Simulation summary

RPBE//rev-vdW-DF2 predicts that a layer of atomic chlorine adsorbed on silicon-terminated HfSi(210) (cell axes ordered b < c < a) (lateral cell area: 1.07 nm²) (remark: not checked against measurements; at best metastable in rev-vdW-DF2; may be far too high, as forms that rebuild the surface were set aside) has a ΔEf per adsorbate at 13.1 nm^-2 vs. Cl2(g), mean of -0.85 eV.